At the optB88-vdW level, a neutral W monovacancy (site 3 of 4) in W₇MoN₈ [P2] (32-atom cell) shows a density of states within about 0.4 eV of the Fermi level of 0.447 states/eV per atom.
At the rVV10 level, neutral O at an interstitial site in HfTi₂SnS₈ [P3m1] (36-atom cell, from the pure elements) shows a defect formation energy of -1.0 eV.
According to DFT-HSE06, a neutral P monovacancy in NaInP [C2/m] (36-atom cell) has a calculated widest gap near the Fermi level of 0.442 eV and a calculated gap between filled and empty levels of 0.000 eV.
At the r2SCAN+D3(BJ) level, Ti₃RhZn₂(110) [P4mm] (6.6 Å film) shows a density of states within about 0.2 eV of the Fermi level of 1.071 states/eV per atom.